Ta<sub>2</sub>GaC in R-3m; DFT-r2SCAN; reflectance (450 nm): 45 %; reflectance (550 nm): 48 %; reflectance (633 nm): 47 %; reflectance (650 nm): 47 %
Mg<sub>2</sub>Mn<sub>3</sub>O<sub>7</sub> in P-1; r2SCAN+U; hole mass (at 3° from b): 2.7 m_e; hole mass (at 3° from the normal to the bc plane): 19 m_e
SrYbCd2Bi4 in I4mm; r2SCAN+rVV10; unscreened plasma energy of free electrons: 3.39 eV; least unscreened plasma energy over polarisations: 0.95 eV; lowest plasmon: 12.08 eV; sunlight absorbed by an opaque piece: 46 %; daylight through a 10 nm film: 22 %; width of hyperbolic range: 0.50 eV
Sr2La6Cu7FeO20 in Pm; r2SCAN+U; nearest neighbours (Cu–O): 1.87 Å; nearest neighbours (Fe–O): 1.94 Å; nearest neighbours (La–O): 2.47 Å; nearest neighbours (Sr–O): 2.58 Å
C11H15N3O3S in P-1; r2SCAN+rVV10; hole mass (at 3° from a): 3.1 m_e; hole mass (at 18° from [11−1]): 49 m_e
U(PO<sub>4</sub>)Cl in Cmcm; r2SCAN+U; other spins edge below the valence band top: 1.00 eV; other spins edge above the conduction band bottom: 0.96 eV
CsLa<sub>3</sub>CBr<sub>6</sub> in C2/m; r2SCAN+rVV10 shifted to the HSE06 gap; refractive index at 589 nm (at 30° from c): 1.73; refractive index at 589 nm (at 29° from a): 1.78; refractive index at 589 nm (along b): 2.46
Y<sub>2</sub>Rh<sub>2</sub>Bi in P4/mbm; DFT-r2SCAN; formation energy: -0.78 eV/atom